| Crystal | Symmetry | System | Functional | Remark | Result | experiment |
|---|---|---|---|---|---|---|
| Bi1 K4 Na2 P1 | P-6m2 | - | HISS | - | single-crystal elastic constant C13 7.24 GPa; single-crystal elastic constant C33 29.48 GPa; single-crystal elastic constant C44 8.91 GPa; Hill-averaged Poisson ratio 0.246; polycrystalline longitudinal elastic wave velocity v_l 3.352 km s⁻¹; transverse sound velocity v_t of the polycrystalline aggregate 1.945 km s⁻¹ | - |
| LaYTl2TeS3 | Pm | - | vdW-DF-cx | doubtful: it includes the strain energy of another functional's geometry | E_form -1.50 eV per atom | - |
| Hg1 Mn1 Se1 Te1 | P3m1 | - | PET-OMat-S (machine-learned potential) | not the ground state | Hill-averaged shear modulus G_H 11.96 GPa; Young's modulus (Voigt–Reuss–Hill average) 32.51 GPa; single-crystal elastic constant C11 53.79 GPa; single-crystal elastic constant C12 32.34 GPa; single-crystal elastic constant C13 26.96 GPa; single-crystal elastic constant C33 65.14 GPa | - |
| B1 N4 Sb1 Si1 | R3 | - | AFQMC | - | cohesive energy 5.069 eV per atom | - |
| Cu3 Rh2 | R-3m | - | LDA | doubtful | E_form 0.33 eV per atom | - |
| Ca6 Se1 Te5 | C2/m | - | HSE06 | - | cell volume per atom 31.4 Å³ per atom | - |
| Be3 Se5 Te1 Zn3 | P3m1 | - | PET-OMAD-S (machine-learned potential) | - | single-crystal elastic constant C44 29.28 GPa; Hill-averaged Poisson ratio 0.284; polycrystalline longitudinal elastic wave velocity v_l 4.657 km s⁻¹; transverse sound velocity v_t of the polycrystalline aggregate 2.559 km s⁻¹; θ_D^el 310.4 K | - |
| As1 Ga2 In2 P2 Sb1 | Pm | P = 1 GPa | HSE06 | - | lattice parameter a 6.784 angstrom; cell length b 4.149 angstrom; c 7.182 angstrom; D_calc 5.156 g/cm³; mean NN distance 2.454 angstrom; minimum first-shell distance around Ga 2.344 angstrom | - |
| Au1 Cu2 La3 | P4/mmm | lattice parameters set to La₃AuZn₂ values | r²SCAN | doubtful | average DOS within approximately ±0.2 eV of the Fermi level 0.773 states/eV per atom | - |
| Ba2 Hf1 O6 Sc1 | Fm-3m | - | r²SCAN | - | D_calc 6.759 g/cm³; mean NN distance 2.251 angstrom; lattice parameter a 8.358 angstrom; mean distance d_avg of the 6 nearest atoms from the Hf site 2.070 angstrom | - |
| Al2 Pt4 Sc1 Ti1 | P4/mmm | lattice parameters set to ScTiNi₄Al₂ values | HSE06 | - | average DOS within approximately ±0.2 eV of the Fermi level 0.396 states/eV per atom | - |
| Pd3TeS2Se3 | P3m1 | - | HSE06+D3(BJ) | - | cell volume per atom 18.3 Å³ per atom | - |
| Cd3 S4 Te1 Zn2 | R3m | - | EV93 | - | orientationally averaged effective hole mass (harmonic average) 0.348 m_0 | - |
| PbSe₂ (lead diselenide) | Pa-3 | (111) in-plane biaxial strain of -1.2% | PBEsol | - | strain energy 0.657 meV per atom; ⟨σ_∥⟩ (tension positive) -0.286 GPa | - |
| Mo1 Ni1 Ru1 W1 | Pmmm | - | AM05 | - | calculated band-gap energy 0.00 eV | - |
| Ba1 In2 O4 | Fd-3m | P = 6 GPa | PBEsol | - | lowest q = 0 optical phonon frequency ν_opt (minus sign if imaginary) 89.32 1/cm; orientationally averaged electronic relative permittivity ε_r,∞ 4.370; isotropically averaged refractive index n(λ → ∞) 2.091; Δn (n_e − n_o) 0.000 | - |
| Sn7Sb | I-42m | - | LDA | without LO-TO splitting | maximum zone-center phonon frequency (no LO-TO splitting) 136 1/cm | - |
| Cd2 Se1 Te3 Zn2 | P3m1 | - | Stillinger-Weber (force field) | - | lowest q = 0 optical phonon frequency ν_opt (minus sign if imaginary) 38.14 1/cm | - |
| Cs2PbBr6 | Fm-3m | - | r2SCANh | - | cell volume per atom 37.4 Å³ per atom | - |
| wurtzite BP | P63mc | - | PBEsol on HSE06 bands + spin-orbit coupling | doubtful | in-plane (ab) hole mobility at 300 K 2168 cm2/V·s; hole mobility along the c axis at 300 K 1718 cm2/V·s; hole mobility at 300 K averaged over directions in the strained plane 2168 cm2/V·s; hole mobility perpendicular to the strained plane at 300 K 1718 cm2/V·s | BP (F-43m): hole mobility 70 cm²/(V s) (300 K); BP (adamantine, F-43m): hole mobility 500 cm²/(V s) (300 K, Hall mobility); BP (sphalerite, F-43m): hole mobility 70 cm²/(V s) (300 K, low-temperature form) |
| C1 Mo2 N1 Ti2 | Imm2 | - | r2SCAN+SOC | - | cell volume per atom 12.5 Å³ per atom | - |
| Ag1 Ba1 Ga1 Zn2 | Imm2 | P = 4 GPa | PET-OMAD-S (machine-learned potential) | - | lowest q = 0 optical phonon frequency ν_opt (minus sign if imaginary) 48.15 1/cm | - |
| Cu1 Ga5 Y1 | P4/mmm | - | r²SCAN | - | lattice parameter a 4.296 angstrom; c 6.779 angstrom; D_calc 6.652 g/cm³; mean NN distance 2.654 angstrom | - |
| In4PAs3 | I-42m | - | LDA | without LO-TO splitting | maximum zone-center phonon frequency (no LO-TO splitting) 310 1/cm | - |